{"compound": "NbW2", "space_group": "I4/mmm", "method": "DFT (PBEsol)", "in-plane ρ0 × λ (⊥ c) [10⁻¹⁶ Ω m²]": 8.741, "(ρλ)_c [10⁻¹⁶ Ω m²]": 10.27}
{"compound": "HfTiCN", "space_group": "R3m", "system": "on the lattice of HfZrCN", "method": "DFT (PBEsol)", "in-plane ρ0 × λ (⊥ c) [10⁻¹⁶ Ω m²]": 9.845, "(ρλ)_c [10⁻¹⁶ Ω m²]": 11.00}
{"compound": "Ti2HfCN2", "space_group": "I4/mmm, no. 139", "method": "DFT (PBEsol)", "in-plane ρ0 × λ (⊥ c) [10⁻¹⁶ Ω m²]": 8.639, "(ρλ)_c [10⁻¹⁶ Ω m²]": 8.057, "Poisson's ratio (Hill)": 0.212, "speed of sound (longitudinal, polycrystalline) [km/s]": 8.004, "speed of sound (shear waves, polycrystal) [km/s]": 4.836, "θD^el [K]": 730.3}
{"compound": "Tl", "space_group": "P63/mmc", "system": "at 4.5 GPa", "method": "DFT (PBE)", "in-plane ρ0 × λ (⊥ c) [10⁻¹⁶ Ω m²]": 11.33, "(ρλ)_c [10⁻¹⁶ Ω m²]": 8.014}
{"compound": "hcp lutetium", "method": "DFT (PBEsol)", "in-plane ρ0 × λ (⊥ c) [10⁻¹⁶ Ω m²]": 13.41, "(ρλ)_c [10⁻¹⁶ Ω m²]": 5.809}
{"compound": "iridium ditelluride (IrTe2)", "space_group": "P-3m1, no. 164", "method": "DFT (PBE)", "in-plane ρ0 × λ (⊥ c) [10⁻¹⁶ Ω m²]": 11.37, "(ρλ)_c [10⁻¹⁶ Ω m²]": 21.54}
{"compound": "TiAgAl2", "space_group": "P4/mmm", "method": "DFT (PBEsol)", "in-plane ρ0 × λ (⊥ c) [10⁻¹⁶ Ω m²]": 17.37, "(ρλ)_c [10⁻¹⁶ Ω m²]": 10.12}
{"compound": "TiCuNiAl", "space_group": "P4mm, no. 99", "method": "DFT (PBEsol)", "in-plane ρ0 × λ (⊥ c) [10⁻¹⁶ Ω m²]": 6.895, "(ρλ)_c [10⁻¹⁶ Ω m²]": 16.18}
{"compound": "1T-NiTe2", "space_group": "P-3m1", "method": "optB88-vdW", "in-plane ρ0 × λ (⊥ c) [10⁻¹⁶ Ω m²]": 13.02}
{"compound": "MoW2", "space_group": "P-3m1, no. 164", "method": "DFT (PBEsol)", "in-plane ρ0 × λ (⊥ c) [10⁻¹⁶ Ω m²]": 7.427, "(ρλ)_c [10⁻¹⁶ Ω m²]": 7.399}
{"compound": "EuGe2-type calcium disilicide", "method": "DFT (PBE)", "in-plane ρ0 × λ (⊥ c) [10⁻¹⁶ Ω m²]": 29.91, "(ρλ)_c [10⁻¹⁶ Ω m²]": 53.84}
{"compound": "HfNbCN", "space_group": "P3m1", "method": "DFT (PBE)", "in-plane ρ0 × λ (⊥ c) [10⁻¹⁶ Ω m²]": 38.50, "(ρλ)_c [10⁻¹⁶ Ω m²]": 16.55}